Task: estimate the DFT (r2SCAN) result for the (10-2) surface of MnFeSi2 (space group P21).
Answer: WF 4.45 eV

Q: What does DFT (PBEsol) give for MgPd5Te2 (space group I4/mmm)?
A: The total magnetic moment per atom is 0.00 μB/atom.

Q: What does r²SCAN, of the electrons alone, at long wavelengths give for BiInS3 (space group Pnma)?
A: The linear birefringence is 0.253 and the real part of the refractive index is 2.906.

Q: What does DFT (r2SCAN) give for cubic Laves phase Fe2Y?
A: The total magnetic moment per atom is 1.23 μB/atom.
As measured, Fe2Y (Fd-3m) has a saturation moment per atom of 0.967 μB (cubic, magnetization).